Computed values

DFT-r2SCAN gives half-Heusler NiSiZr an energy above the convex hull of competing phases of 60 meV per atom.
r2SCAN+rVV10 gives BaMgZnI6 [Pc] an energy above the convex hull of competing phases of 69 meV per atom.
DFT-r2SCAN predicts that LuPt₂Si₂ [C2/m, no. 12] has an energy above the convex hull of competing phases of 31 meV per atom and a density of states at the Fermi energy of 0.28 per eV per atom.
DFT-r2SCAN predicts that CuSe [F4̄3m, no. 216] has an energy above the convex hull of competing phases of 15 meV per atom and a density of states at the Fermi energy of 0.81 per eV per atom.
DFT-r2SCAN gives LiMg₆O₁₀ScZn₂ [C2/m, no. 12] an energy above the convex hull of competing phases of 29 meV per atom.
DFT-r2SCAN gives O₆RbTaW [Ima2, no. 46] an energy above the convex hull of competing phases of -30 meV per atom.
DFT-r2SCAN predicts that Cu₃Mg₅Sb₅ [Imm2, no. 44] has an energy above the convex hull of competing phases of 29 meV per atom and a density of states at the Fermi energy of 0.31 per eV per atom.
DFT-PBE gives RuSiTh [P4/nmm, no. 129] an energy above the convex hull of competing phases of 4 meV per atom.